CaAgF₄ [I4/mcm, #140] / r2SCAN / heat of formation: -2.8 eV per atom